| Compound | Symmetry | Theory | m_e* [m₀] |
|---|---|---|---|
| KAg5S3 | P-62c | r²SCAN | 0.19 |
| F6 Ga1 In1 Mn1 | P312 | r2SCAN+U | 0.52 |
| La3 Rb4 S8 Sb1 | R-3m | r2SCAN+rVV10 | 0.80 |
| Br4 I2 Tl2 Zr1 | C2/m | r2SCAN+rVV10 | 1.70 |
| Cu2 S1 | P43212 | r²SCAN | 0.29 |
| C6H9KO8 | P21 | r2SCAN+rVV10 | 1.90 |
| C9H6OS | Pc | r2SCAN+rVV10 | 6.00 |
| SrMoSbO6 | P-31c | r2SCAN+U | 7.20 |